Calculated properties

According to LAK on r2SCAN geometries, an O atom (bonded to 2 Ga and 1 Zn; 3.59 Å from the defect) at interstitial H (charge +1; as a hydroxyl; nearest metals Ga at 2.4 Å, Zn at 2.4 Å, Zn at 2.5 Å, Ga at 2.6 Å and Zn at 2.7 Å) in amorphous Ga-Zn-O with Ga:Zn = 1:5 (remark: such values missed their lab check; a learned potential made the glass) has a nuclear quadrupole coupling constant C_Q of ¹⁷O of 4.75 MHz.
At the r2SCAN-D4//ωB97X-D3(BJ) level, the gas-phase ion-pair formation e⁻ + NbCl4(OtBu) → NbCl4⁻ + OtBu⁺ (rearranged) + e⁻ (remark: not checked against measurements) shows a thermochemical threshold Eth(0 K) of 6.97 eV.
At the r2SCAN+rVV10 level, antipolar orthorhombic (Pbca) Hf0.5Zr0.5O2 with N on 3.12% of the anion sites and compensating vacancies on 1.56% of the O sites (clamped to the polar phase's (001) plane at -2% biaxial strain, in its own lowest orientation, one quasi-random Hf16Zr16O61N2 cell) shows a volume per cation of 33.36 Å3 and a σ∥ (mean in-plane stress, tensile positive) of -0.5 GPa.
At the rev-vdW-DF2 level, AlH2Br* → AlH2* + Br* on W(110) (remark: this method puts whole depositions too far uphill) shows an energy change of the surface reaction, each species adsorbed on its own of -0.19 eV.
According to r2SCAN, a free-standing (100) slab, 0.73 nm thick, of PtAl (P213) (6-atomic-layer slab, both surfaces Al/Pt-terminated and cut 0.92 Å above the next Al/Pt layer, ordered N adlayer on the top surface at 4.2 atoms/nm²) (remark: not checked against measurements; the adsorbed layer is unstable against desorbing as molecules) has an E_ads per N atom (vs. ½ N2, negative = exothermic, ZPE excluded) of 0.67 eV.
According to HSE06+D3(BJ)//r2SCAN+rVV10, Al_6 cluster on 1L-MoSe2 (no chemical reaction with the support) (remark: the same calculation in r2SCAN+rVV10 missed its lab check) has a flat-lying to heaped or upright conversion energy of -0.70 eV.
According to r2SCAN+rVV10, the reaction Ge-Se + HF → Ge-F + H-Se of one molecule with one Ge-Se bond in glassy GeSe2 (in the activated complex for reaction at Ge in 4-fold Se coordination, cleaving a typical 2.38 Å bond to Se that links 2 Ge at an angle of 80°) (remark: a learned potential made the glass) has an imag. freq. (rest of host fixed) of 449 1/cm, an internuclear distance r between the attacked germanium and the leaving selenium of 2.89 Å, a distance from the molecule-derived F to the attacked Ge site of 2.02 Å, a distance between the attacking molecule's fluorine and the transferring hydrogen of 1.17 Å and a d(Se_leaving–H_transferred) of 1.72 Å.
According to r2SCAN ΔSCF on r2SCAN+rVV10 geometries, a C atom (bonded to 3 H and C; one of 3 alike) of intact adsorbed (3-aminopropyl)triethoxysilane on H/Ru(0001) (1 ML, fcc hollow) (surface coverage 0.63 nm⁻²) (remark: its lab check passed, but had no case like this; at best metastable, as a reacted form is lower) has a C 1s core-level binding energy relative to EF (calibrated against one experimental peak) of 284.84 eV.